## interstitial O at the asymmetric 53° GB in hexagonal close-packed Ru with boundary planes (12 -10 -2 3)/(-4 -6 10 13), number 3 of 161 candidate sites, most stable first, ranked by a machine-learned force field, solute areal density 0.77 nm⁻²
RPBE results
remark: not checked against measurements
segregation energy from its most stable site in bulk Ru (negative if bound): -2.24 eV